crystal & case & functional & remark & result \\
\hline
amorphous indium zinc oxide with an atomic In:Zn ratio of 1:1 & O atom (bonded to 2 In and 2 Zn; to 1 In and 2 Zn without the defect; 3.90 Å from the defect) at an O vacancy holding two H (charge 0; as two H on metals; the missing O was bonded to 4 In; nearest metals In at 2.1 Å, In at 2.1 Å, In at 2.3 Å, In at 2.5 Å and In at 3.5 Å) & LAK on r²SCAN geometries & such values missed their lab check; a learned potential made the glass; includes a lasting rearrangement of the glass & quadrupole coupling C_Q of ¹⁷O 2.46 MHz \\
the reaction CH2NH2* → CH2NH* + H* on N-terminated ε-TaN(10-11) & - & harmonic transition-state theory on rev-vdW-DF2 & this method missed its lab check on barriers & log10 of the forward rate constant in s⁻¹ (200 °C) 4.8; log10 of the forward rate constant in s⁻¹ (300 °C) 6.2; log10 of the forward rate constant in s⁻¹ (400 °C) 7.2; log10 of the backward rate constant in s⁻¹ (300 °C, per site at unit coverages) -5.7 \\
host Hf-O bond close to the interface of an amorphous HfO₂ film on amorphous In₃GaZn₂O₈ & 1.7 Å into the amorphous HfO2 from interface 2, total charge 0, reaction: Hf-O + H2 → Hf-H + H-O & r2SCAN meta-GGA & one path at one site in one model; only H's modes are counted; not checked against measurements & zero-point correction to the forward barrier (with hydrogen) -0.032 eV; zero-point correction to the forward barrier (with deuterium) -0.023 eV; zero-point correction to the reverse barrier (with hydrogen) -0.121 eV; zero-point correction to the reverse barrier (with deuterium) -0.086 eV; zero-point correction to the reaction energy (with hydrogen) 0.089 eV; zero-point correction to the reaction energy (with deuterium) 0.063 eV \\
single gold adatom at an A-type step, with its square microfacet, on Al(111) & - & transition-state theory on RPBE with r²SCAN+rVV10's prefactor & the same calculation in r2SCAN+rVV10 missed its lab check on barriers & rate per path of hopping on the terrace (25 °C) 6.4e+09 s⁻¹; rate per path of hopping on the terrace (100 °C) 1.9e+10 s⁻¹; rate per path of hopping on the terrace (250 °C) 6.5e+10 s⁻¹ \\